Q: What does HSE06 give for V_O near the interface of orthorhombic Hf0.5Zr0.5O2 with its (100) face on amorphous SiO2 (3.0 Å into the orthorhombic Hf0.5Zr0.5O2 from interface 2, at a site bonded to 2 Hf + 1 Zr) (remark: one site in one model; this method missed its lab check)?
A: The thermodynamic transition level (+2/+1) with respect to the valence band maximum of orthorhombic Hf0.5Zr0.5O2 is 4.22 eV, the transition level below conduction band of orthorhombic Hf0.5Zr0.5O2 (+2/+1) is 1.34 eV, the ε(+2/+1) − E_VBM, a-SiO2 is 4.63 eV and the EC − Et (+2/+1, a-SiO2) is 2.84 eV.